Computed values

| compound | space group | functional | remark | maximum zone-center phonon frequency (no LO-TO splitting) [cm-1] |
|---|---|---|---|---|
| TlAgV2O6 | C2/c | r2SCAN | without LO-TO splitting | 936 |